Within r2SCAN+rVV10, the reaction O-[C3H9Si]* + HfCl4 → O-HfCl3* + [C3H9Si]Cl at a full inhibitor layer of (dimethylamino)trimethylsilane (bound by SiMe3(NMe2) + H* → SiC3H9* + C2H7N; 2.8 per nm²), less one molecule per cell, on Cu2O(100) with 5.6 bridging OH per nm² (a model of copper's native oxide) (1.43 nm² cell) is found to have a Si–Cl distance between the reacting atoms in the transition state of 2.28 Å, a Hf–O distance between the reacting atoms in the transition state of 1.98 Å, a Si–O distance between the reacting atoms in the transition state of 2.00 Å and a Hf–Cl distance between the reacting atoms in the transition state of 2.57 Å.
Mo on Al's site in Ti2AlC in P63/mmc was studied in DFT-r2SCAN, where its Mo Bader charge equals -1.41 e, its μ(Mo) equals 0.03 Bohr magnetons, its V_rel equals -3.3 Å^3, its shortest molybdenum-titanium distance equals 2.76 Å and its shortest molybdenum-aluminum distance equals 2.82 Å.
t-phase (P42/nmc) ZrO₂ with Gd and Ce dopants on 6.25% and 3.12% of the cation sites and compensating vacancies on 1.56% of the O sublattice (stress-free, one quasi-random Zr29Gd2CeO63 cell) was studied in r2SCAN+rVV10, where its effective coordination of O atoms equals 3.4 and its mean bond length around O equals 2.171 Å.
SiMe2Cl2 adsorbed on bare CoSi2(111), ending in a Si-Co-Si trilayer (coverage 0.91 per nm², reacted: split into SiC2H6Cl (on Co) and Cl (on Co and Si), 1 Si-Cl bond opened) was studied in rev-vdW-DF2 (remark: not checked against measurements; other products may be lower), where its reaction energy for chemisorption from the gas, with reaction at the surface (negative = exothermic) equals -1.00 eV.
An O atom (bonded to 3 In; 3.15 Å from the defect) at an O vacancy (charge 0; the missing O was bonded to 2 In and 1 Ga; nearest metals In at 1.7 Å, In at 1.7 Å, Ga at 2.6 Å, Ga at 3.1 Å and Ga at 3.3 Å) in non-crystalline In-Ga oxide of metal composition In:Ga = 2:1 was studied in LAK on r2SCAN geometries (remark: such values missed their lab check; a learned potential made the glass; it may ionize in a larger cell), where its ¹⁷O quadrupole coupling constant (C_Q) equals 3.50 MHz.
Within detailed balance with unit sticking on r2SCAN+rVV10//rev-vdW-DF2, SiI₃OH on Si-terminated tetragonal WSi₂(112) (remark: the same calculation in rev-vdW-DF2 missed its lab check on binding energies) is found to have a log10(k_d/s⁻¹) for desorption at 200 °C of 9.2, a log10(k_d/s⁻¹) for desorption at 300 °C of 10.7 and a log10(k_d/s⁻¹) for desorption at 400 °C of 11.7.
A surface Zr atom (bonded to 6 O, and to N of the adsorbate; 1.2 Å below the adsorbate-free surface's top heavy atom) beside the adsorbed product of the step O-Hf(C5H5)(NMe2)2* + H2O → O-Hf(C5H5)(NMe2)(OH)* + HNMe2 (earlier: HfCp(NMe2)3 binds at O-H and loses NMe2 as HNMe2) on OH-terminated m-ZrO₂(1̄11) (4.5 bridging OH nm⁻²) (coverage 0.75 per nm²) was studied in PBEsol ΔSCF on r2SCAN+rVV10 geometries (remark: its lab check passed, but had no case like this; the product may have lower forms; less sure for a transition metal in a compound), where its Zr 3d5/2 CLS relative to the substrate component equals 0.17 eV.
Within r2SCAN+rVV10, the reaction Ni(tfac)* + Cl* → Ni vacancy + NiCl(tfac)(g) (tfac = trifluoroacetylacetonate) at a top Ni atom (originally bonded to 5 Cl) on NiCl₂ surface with (101̄4) orientation (1.44 nm² cell) (remark: not checked against measurements) is found to have an etch product desorption energy of 2.97 eV.
Within r2SCAN + Boltzmann transport with electron-phonon scattering, Pt₂In₃ in P3̄m1 (remark: this method missed its lab check) is found to have a phonon-limited electrical resistivity along a at 295 K of 7.67 μΩ-cm, a c-axis phonon-limited resistivity at 295 K of 14.4 μΩ-cm, an electron-phonon resistivity ρ_e-ph at 295 K (inverse of the orientationally averaged conductivity) of 9.09 μΩ-cm and a λ_mfp at 295 K, from ρλ/ρ_e-ph of 20.3 nm.
A C-for-O substitution (C_{O}) in alpha-gallium oxide in R3̄c (charge +4, C relaxed off the site, like an interstitial beside a vacancy, no free-carrier scattering, 1e20 defects/cm³, averaged over directions) was studied in r2SCAN + T-matrix and Boltzmann transport (remark: this method missed its lab check on dopants that give free carriers; the defect's scattering is probably a little low), where its phonon thermal conductivity k_ph at 300 K for a Casimir length of 20 nm equals 4.35 W/m-K, its phonon thermal conductivity k_ph at 300 K for a Casimir length of 100 nm equals 5.81 W/m-K and its phonon thermal conductivity k_ph at 300 K for a Casimir length of 1000 nm equals 8.03 W/m-K.
An O atom (bonded to 1 In, 1 Ga and 2 Zn; 3.19 Å from the defect) at interstitial H (charge -1; as H on metal; nearest metals Zn at 1.7 Å, Zn at 1.7 Å, In at 2.8 Å, Ga at 3.0 Å and Zn at 3.4 Å) in amorphous In-Ga-Zn oxide (In:Ga:Zn = 1:1:4) was studied in DFT-r2SCAN (remark: not checked against measurements; a learned potential made the glass; usually not the lowest form at this charge; without the cell's charged background, about 0.2 eV higher per unit of positive charge; with the core hole its sign may differ), where its initial-state O 1s binding energy relative to the average for oxygen in the defect-free film equals 0.71 eV and its initial-state contribution to the O 1s binding energy shift, referenced to the same atom with no defect present equals -0.03 eV.
the gas-phase reaction cyclo[C(CCH)CHCHCHCHCH] → cyclo[C(CCH)CHCCCHCH] + H2 was studied in r2SCAN-D4//PBE0-D3(BJ) (remark: not checked against measurements), where its enthalpy of reaction at 298 K equals 398.0 kJ/mol.
The etch step CHF3(g) → CHF (on 1 O) + 2 F (each on 1 Ir) (CHF3 breaking its C-F bond) on bare IrO2(110) (1.20 nm² cell) was studied in r2SCAN+rVV10 (remark: a structure isn't fully relaxed), where its Bader atomic charge of the reacting iridium atom in the transition-state structure equals 1.89 e, its Bader atomic charge of the reacting oxygen atom in the transition-state structure equals -0.88 e, its Bader atomic charge of the reacting carbon atom in the transition-state structure equals 1.64 e and its Bader atomic charge of the reacting fluorine atom in the transition-state structure equals -0.63 e.
Within HSE06 + Boltzmann transport with a constant mean free path, Pt7Cu in Fm-3m (r2SCAN structure) (remark: not checked against measurements) is found to have a three-axis average of the transverse orbital MR at a field-mean free path product of 100 T nm of 4.3 %, a three-axis average of the transverse orbital MR at a field-mean free path product of 1000 T nm of 68 %, an ordinary (orbital) longitudinal magnetoresistance averaged over three axes at a field–mean-free-path product of 100 T nm of 2.9 % and an ordinary (orbital) longitudinal magnetoresistance averaged over three axes at a field–mean-free-path product of 1000 T nm of 43 %.
Within RPBE, a P-for-Al substitution (P_{Al}) in β-nickel monoaluminide (remark: not checked against measurements) is found to have a V_rel of -2.0 Å^3, a slope of the defect formation energy versus biaxial strain in the (001) plane (tensile positive) of 13 meV/% and a strain derivative of the defect formation energy under uniaxial tension along [100] of 4 meV/%.
the reaction MoHCp(CO)3(g) + 1/12 (CH3)3CNH2(g) → Mo(s) + 5/3 CH2CHCCH(g) + 1/12 CH3CN(g) + 3/2 CO2(g) was studied in RPBE//rev-vdW-DF2 (remark: this method missed its lab check, putting depositions too far uphill), where its ZPE-uncorrected reaction energy (electronic energies only) equals 2.72 eV, its free energy of reaction, ΔG_r, at 200 °C and a partial pressure of 1 bar for each gas equals 0.98 eV, its free energy of reaction, ΔG_r, at 300 °C and a partial pressure of 1 bar for each gas equals 0.63 eV and its free energy of reaction, ΔG_r, at 400 °C and a partial pressure of 1 bar for each gas equals 0.28 eV.